Simulation summary

Calculations on loss of one H atom from adsorbed Ti(CH3)2 to the surface, forming Ti(CH2)(CH3)* and H*, on Al-terminated Al3Ti(110) with harmonic transition-state theory on optB88-vdW//rev-vdW-DF2 (remark: the same calculation in rev-vdW-DF2 missed its lab check on barriers; the barrier may be too low, as DFT didn't follow the whole path) yield a decadic logarithm of the forward rate coefficient in s⁻¹ at 200 °C of 5.8, a decadic logarithm of the forward rate coefficient in s⁻¹ at 300 °C of 7.0, a decadic logarithm of the forward rate coefficient in s⁻¹ at 400 °C of 7.9 and a log10 k_b (s⁻¹ per site, unit coverages) at 300 °C of 9.0.

With harmonic transition-state theory on optB88-vdW//rev-vdW-DF2, we obtain for the reaction SiH2Cl2* → SiH2Cl* + Cl* on Sc/Si-terminated ScSi(010) (axes c < a < b) (remark: the same calculation in rev-vdW-DF2 missed its lab check on barriers; it probably has a faster way to split; no saddle was found on the path) a decadic logarithm of the forward rate coefficient in s⁻¹ at 200 °C of 13.0, a decadic logarithm of the forward rate coefficient in s⁻¹ at 300 °C of 13.1, a decadic logarithm of the forward rate coefficient in s⁻¹ at 400 °C of 13.1 and a log10 of the reaction probability per incident gas molecule at 300 °C of 0.0.

With harmonic transition-state theory on optB88-vdW//rev-vdW-DF2, we obtain for the reaction Al(CH3)3Cl* + TiCl3* → Al(CH3)2Cl* + Ti(CH3)Cl3* on Al-terminated γ-TiAl(110) (remark: the same calculation in rev-vdW-DF2 missed its lab check on barriers; the saddle is only one stage's, and another may be higher; DFT didn't follow the whole path) a lg(k_f/s⁻¹) at 200 °C, site-normalised, unit coverages of 12.3, a lg(k_f/s⁻¹) at 300 °C, site-normalised, unit coverages of 12.3, a lg(k_f/s⁻¹) at 400 °C, site-normalised, unit coverages of 12.3 and a log10 k_b (s⁻¹ per site, unit coverages) at 300 °C of 6.9.

Calculations on the reaction CH3CCHC(CH3)O* → CH3CCHC(CH2)O* + H* on Co/Si-terminated CoSi(100) with harmonic transition-state theory on RPBE//rev-vdW-DF2 yield a decadic logarithm of the forward rate coefficient in s⁻¹ at 200 °C of 7.7, a decadic logarithm of the forward rate coefficient in s⁻¹ at 300 °C of 8.7, a decadic logarithm of the forward rate coefficient in s⁻¹ at 400 °C of 9.3 and a log10 k_b (s⁻¹ per site, unit coverages) at 300 °C of 9.1.